First-principles data

compound  symmetry  functional  remark  result
Ga6N3PAs2  P31m  AM05  -  density of states within about 0.4 eV of the Fermi level 0.105 states/eV per atom
monoclinic Ba2BiTaO6  -  HSE06 hybrid DFT  -  density 8.053 g/cm³; mean distance to the nearest neighbour 2.167 Å; lattice constant a 10.44 Å; lattice constant b 6.039 Å; lattice constant c 6.093 Å; β of the conventional cell 125.2 °
CsBiF4  P4/mmm  DFT-LDA  -  energy of formation -2.87 eV per atom
CsCd4P2As  P4/mmm  optB88-vdW  -  calculated smallest direct gap 0.411 eV
Ti2ZnAl3  Cmmm  PET-OMat-S (machine-learned potential)  -  shear modulus (Hill average) 75.20 GPa; Young's modulus (Hill average) 180.8 GPa; Poisson's ratio (Hill average) 0.202; longitudinal speed of sound in a polycrystal 6.865 km/s; transverse speed of sound in a polycrystal 4.195 km/s; elastic Debye temperature 551.0 K
Cr3Si-type Ta3Pt  -  PET-MAD-S 1.6 (machine-learned potential)  -  energy of formation -0.36 eV per atom
Zr2Sn  I4/mcm  DFT (PBEsol)  -  resistivity times mean free path, ρλ (in the basal plane) 28.82 10⁻¹⁶ Ω m²; resistivity times mean free path, ρλ (along c) 15.05 10⁻¹⁶ Ω m²; Poisson's ratio (Hill average) 0.238; longitudinal speed of sound in a polycrystal 5.250 km/s; transverse speed of sound in a polycrystal 3.079 km/s; elastic Debye temperature 361.7 K
Zn3S2Te  P6_3mc  r2SCAN meta-GGA  -  lowest optical phonon at the zone centre (negative if imaginary) 30.87 cm⁻¹; mean lattice thermal conductivity at 300 K 9.206 W/(m K); lattice thermal conductivity across the c axis at 300 K 10.14 W/(m K); lattice thermal conductivity along the c axis at 300 K 7.343 W/(m K); mean lattice thermal conductivity at 300 K with a single isotope of each element 9.574 W/(m K)
double perovskite Sr2AlTaO6  -  r2SCAN meta-GGA  -  mean electronic relative permittivity 4.016; long-wavelength refractive index (mean over directions) 2.004; birefringence (extraordinary less ordinary index) 0.000
Tl2AsBi  I-42d  HSE12s  -  calculated band gap 0.00 eV
Ga2B2P3Sb  R3m  DFT (PBEsol)  without LO-TO splitting  top optical phonon 746 cm⁻¹
CdZn3Se3Te  P3m1  r2SCAN+D4  doubtful: the gap is so narrow that the bands may be inverted  hole mass (harmonic mean over directions) 0.272 m_e